At the optB88-vdW//rev-vdW-DF2 level, ring-C5 adsorbed on Ru(0001) (ring-C5: a ring of bare carbon atoms) (remark: the same calculation in rev-vdW-DF2 missed its lab check) shows an E_form using CH4 gas and H2 gas as references of 9.23 eV.
According to RPBE//rev-vdW-DF2, CHCO adsorbed on Rh(211) (remark: the same calculation in rev-vdW-DF2 missed its lab check) has a formation energy taking CH4(g), H2O(g) and H2(g) as reference states of 3.04 eV.
At the DFT-r2SCAN level, F at an interstitial site in a-InGaZnO4 (site where it relaxes to a fluoride ion in the -1 charge state, F coordinated to Zn (2.16 Å) and In (2.24 Å), Fermi level at the CBM, relative to ½F2) (remark: a learned potential made the glass; not checked against measurements; one site in one model) shows an E_f (q = -1) of -3.19 eV.
According to rev-vdW-DF2, Mo(CO) adsorbed on Mo(321) already carrying 10.8 N adatoms per square nanometre (lateral cell area: 1.11 nm²) (remark: this method missed its lab check on clean surfaces; the surface itself rearranges; the layer has a lower arrangement that the search missed; the search may have missed a lower arrangement of the layer) has a formation energy referenced to solid Mo and gas-phase CH4, H2O and H2 of 0.74 eV and an adsorption energy relative to that on the clean surface (positive = destabilized) of -0.09 eV.